crystal  space group  system  functional  remark  result
B1 Co6 Pb1 Sn1  F-43m  -  r2SCAN+SOC  -  magnetization M 1.0 μB per atom
Zr4AuSnC2  P-6m2  neutral H interstitial, 32-atom cell  GGA-PBEsol  -  average DOS within approximately ±0.4 eV of the Fermi level 0.502 states/eV per atom
Cs2 Sb2 Ti1  Ibam  neutral missing Sb atom, 30-atom host supercell  TM  doubtful  total spin magnetic moment of the cell 1 Bohr magnetons; maximum atom-resolved spin moment 0.878 Bohr magnetons
Cd3 Hg2 Se2 Te3  Cm  -  HSE  -  volume 33 A^3/atom
(110) Ni4 Pt5 surface  I4/mmm  22.7 Å thin film  r²SCAN  -  E<sub>vac</sub> − E<sub>F</sub> 5.3 eV
Ba1 Hf1 Se3  Cmcm  -  HLE16  -  effective mass of electrons 0.34 m_e
In1 Mg5 Pd1  P4/mmm  Hg at the In position, 1/4 substitution  r2SCAN+SOC  -  average DOS within approximately ±0.4 eV of the Fermi level 0.342 states/eV per atom
Cu8 Ni1  I4/mmm  -  r2SCAN+rVV10  -  formation energy from the elements 0.0 eV per atom
MnFeAl2  -  (110) film, about 8 Å thick, with Co for the outermost Fe  r²SCAN  doubtful  E<sub>vac</sub> − E<sub>F</sub> 4.6 eV
KNiCl3  C2/m  -  SevenNet-0 (machine-learned potential)  doubtful: it relaxed to a cell whose proportions differ from the given one's by over 8%  Debye temperature Θ<sub>D</sub> from the average sound velocity 145.0 K
Nb2Co2GaAs  I-42d  -  r²SCAN  -  formation energy from the elements -0.5 eV per atom
(010) Cu2 La2 O5 surface  Pbam  15.6 Å thin film  GGA-PBEsol  -  surface energy 0.6 J/m^2